DFT results

Within r²SCANh, BeHgSi2P4 (#82) is found to have a volume of 19 Å3/atom.
Within r²SCAN, MgRhP (#189) is found to have a Fermi velocity (RMS average) of 6.55 10⁵ m/s, an intraband plasma frequency for a-axis polarisation of 1.61 eV, a plasma frequency along the b axis of 1.61 eV and a plasma frequency ωp along c of 7.09 eV.
schiavinatoite (NbBO4) was studied in DD-RSH-CAM with spin-orbit coupling, where its computed band gap Eg equals 5.0 eV.
Within HSE06, ordered In0.5Al0.5Se (#140) is found to have a calculated density of 4.83 g/cm³ and a formation energy ΔEcp relative to the most competing phases of -23 meV per atom.
CsSn2Bi2 (#139) was studied in r²SCAN+rVV10, where its intraband plasma frequency for a-axis polarisation equals 5.51 eV, its plasma frequency along the b axis equals 5.51 eV, its plasma frequency ωp along c equals 1.49 eV and its maximum plasma frequency over all directions equals 5.51 eV.
Within r²SCAN, PdPtB (#43) is found to have a shear modulus μ of 51 GPa and a tensile modulus of 143 GPa.
hexagonal Mn5Si3 (P63/mcm) was studied in r²SCAN, where its formation enthalpy equals -0.4 eV per atom. In experiments on it, the formation enthalpy is -200.9 kJ/mol (298 K).
CsAg5S3 (#51) was studied in r²SCAN, where its calculated density equals 5.91 g/cm³, its formation energy ΔEcp relative to the most competing phases equals 22 meV per atom and its cohesive energy (E_coh) equals 3.03 eV per atom.
Within G0W0 from r²SCAN, MoN (#194) is found to have a hot-electron lifetime at 2 eV (G0W0) of 6.7 fs, an inelastic mean free path (IMFP) of 2 eV electrons from G₀W₀ of 2.2 nm, an inelastic mean free path (IMFP) of 5 eV electrons from G₀W₀ of 0.5 nm, a hot-hole lifetime at 2 eV (G0W0) of 6.9 fs and a G0W0 hole inelastic mean free path at 2 eV of 3.3 nm.
Within r²SCAN+U, Ca2NiWO6 (#14) is found to have a calculated density of 6.05 g/cm³ and a formation energy ΔEcp relative to the most competing phases of -3 meV per atom.
Mg3NiO4 (#139) (temperature: 300, grain: 20) was studied in Boltzmann equation in r²SCAN+U, where its mean relative phonon linewidth at room temperature (BTE, r2SCAN+U) equals 0.87 % and its proportion of κ_lat due to intermode phonon tunnelling at room temperature (Boltzmann transport, r²SCAN+U) equals 1.55 %.
Within r²SCAN, TiSn4O10 (#2) is found to have a total magnetic moment per atom of 0.0 μ_B/atom.
Within r²SCAN, Sr2LaAgF8 (I4/mmm) is found to have a calculated density of 4.94 g/cm³, a formation energy ΔEcp relative to the most competing phases of 24 meV per atom and a cohesive energy (E_coh) of 5.23 eV per atom.
Within BSE on r²SCAN, α-BeSO4 is found to have a X-ray linear dichroism (XLD) at the beryllium K edge of 1.32 Mb and an energy of the first Be K-edge peak below the conduction band minimum (BSE) of 1.8 eV.
Within r²SCAN, the Na6CaBr8(100) surface (#225) is found to have a surface energy γ of 0.2 J/m².
KOsF6 (#148) was studied in r²SCAN, where its calculated density equals 4.87 g/cm³, its formation energy ΔEcp relative to the most competing phases equals -151 meV per atom and its cohesive energy (E_coh) equals 4.19 eV per atom.